## TiNi2In (#225)
r2SCAN+rVV10 results
volume per atom: 14 Å3/atom

## ordered Mg0.2Zn0.8Se0.4Te0.6 (#119)
HSE06 results
conduction-band effective mass: 0.13 m₀

## CdAlB4 (#71)
PBEsol+D3 results
volume per atom: 10 Å3/atom

## CsClF2 (#12)
r2SCAN results
remark: doubtful
hole effective mass (harmonic mean over directions): 6.385 m₀

## In3BP3As (#38)
r2SCANh results
calculated E_g: 0.8 eV

## NbAu3 (P4/mmm)
mBEEF results
E_f: -0.2 eV per atom

## ScGaZnO4 (#160), under biaxial strain of -0.75% in the (0001) plane
r2SCAN results
static ε_r: 14

## PdTe3Se2 (#10)
PET-OMAD-S (machine-learned potential) results
Hill-averaged shear modulus G_H: 19.28 GPa
modulus of elasticity (Hill average): 50.39 GPa
largest normal-mode wavenumber at the simulation cell's Brillouin-zone center: 199.3 cm-1
Hill-averaged Poisson ratio: 0.307
polycrystalline longitudinal elastic wave velocity v_l: 3.166 km s⁻¹
S-wave velocity of the polycrystalline material: 1.671 km s⁻¹

## LuInSe2 (#160), under biaxial strain of +0.5% in the (0001) plane
PBEsol results
volume per atom: 26 Å3/atom

## AuCN (#183)
optB88-vdW results
lowest zone-centre optic mode frequency (negative when imaginary): 221.1 cm-1

## Ga2Al3PBi4 (R3m)
HSE06 results
E_f: -0.1 eV per atom

## ordered AlAs0.5Sb0.5 (#160)
r2SCAN results
volume per atom: 26 Å3/atom

## KLiO (#129)
PBEsol results
bulk modulus B_0: 40 GPa

## ordered Ga0.5Al0.25In0.25P (#8)
GFN1-xTB (tight binding) results
volume per atom: 24 Å3/atom

## CsAgSiF6 (P312)
PET-MAD-S 1.6 (machine-learned potential) results
elastic stiffness constant C44: 12.61 GPa
Hill-averaged Poisson ratio: 0.384
polycrystalline longitudinal elastic wave velocity v_l: 3.201 km s⁻¹
S-wave velocity of the polycrystalline material: 1.390 km s⁻¹
Debye temperature Θ_D from the average sound velocity: 175.4 K

## La3AuCu2 (#123)
HSE06 results
remark: without LO-TO splitting
highest phonon wavenumber at q = 0 (without LO–TO splitting): 112 cm-1